r2SCAN-L predicts that tetragonal IrCu2Ga (space group No. 123) has a volume of 13.1 Å3/atom.